r²SCAN+rVV10//rev-vdW-DF2 gives the reaction SiO* → O* + Si* on Al/Rh-terminated RhAl(110) (remark: the same calculation in rev-vdW-DF2 missed its lab check) an activation barrier relative to the adsorbed reactant of 0.75 eV and a transition-state energy relative to the gas-phase reactant of -2.43 eV.
RPBE//rev-vdW-DF2 gives the reaction Cu(hfac)* → Cu(CF3C(O)CC(CF3)O)* + H* on Cu(111) (hfac: hexafluoroacetylacetonate) an activation barrier relative to the adsorbed reactant of 3.33 eV.